First-principles data

Within PBEsol+D3, the (0001) surface of Cu3Sn in P63/mmc (10.8 Å film) is found to have an electron work function of 4.63 eV. α-quartz germanium(IV) oxide (0001) in P3121, #152 (d_slab = 7.5 Å) was studied in DFT (r2SCAN), where its ionization energy equals 8.58 eV. The neutral oxygen self-interstitial (O_i) in silicon(IV) oxide in C2, #5 (24-atom simulation cell) was studied in DFT-PBEsol, where its max. displacement of host atoms equals 1.079 Å. The (100) surface of theta-Al2O3 in C2/m (17.4 Å film) was studied in DFT (LDA), where its electron affinity χ equals 3.06 eV. In the lab, Al2O3 (phase not stated) shows an electron affinity of 1 eV.